DFT results

[HSE12s] (10-10)-oriented Ti2Pt3Cu3 surface in No. 155, thickness t = 6.1 Å: calculated bandgap energy = 0.00 eV
[r²SCAN] (10-10)-oriented Sc2Au3In surface in No. 164, thickness t = 4.1 Å: E_vac − E_F = 3.75 eV
[HSE06] Sc3In2AlN6 in No. 10, C dopant on a N site (C_N) (next to 4 In and 2 Sc), dopant: C, 16.7%: calculated energy gap between occupied and unoccupied states = 0.000 eV
[r²SCAN] (100)-oriented Rb2NbO3F surface in No. 107, thickness t = 4.0 Å: surface energy σ = 0.48 J/m^2